Computed values

compound	symmetry	theory	result
Al2 Ca1 H4 O8 Si1	I4<sub>1</sub>/a	r²SCAN	field gradient Vzz (Si) 0.82 ×10²¹ V/m²; field gradient's asymmetry (Si) 0.00
Rh6 Sn1 V1	P4/mmm	r²SCAN	formation energy -0.4 eV/atom
As1 Cu3 F12 Tl2	R-3m	r2SCAN+U+rVV10	field gradient Vzz (Tl) 1.98 ×10²¹ V/m²; field gradient's asymmetry (Tl) 0.00; field gradient Vzz (Cu) -6.63 ×10²¹ V/m²; field gradient's asymmetry (Cu) 0.19; quadrupole coupling size (Cu) 35.3 MHz; highest NQR line (Cu) 17.7 MHz
Er3 Na3 S8 Te1	R-3m	r²SCAN	electron effective mass 0.49 m_e
BiSb11	Cm	r2SCAN+rVV10	states at Fermi level with spin-orbit coupling 0.04 per eV per atom
Li1 Np1 O3 Rb1	Cmcm	r²SCAN	electron density of states mass 4.5 m_e; effective density of conduction states at 300 K 2.4e+20 per cm³; distance to the next conduction band of its spin 0.05 eV; distance to the conduction bottom of the other spin 0.87 eV; hole mass 13 m_e; hole density of states mass 12 m_e
Al1 Se3 Y1	Cm	r2SCAN+rVV10	nearest neighbours (Al–Se) 2.34 Å; nearest neighbours (Y–Se) 2.81 Å
Al1 Ca1 Ir2 Si1	P4/nmm	r²SCAN	calculated band gap with spin-orbit coupling 0.00 eV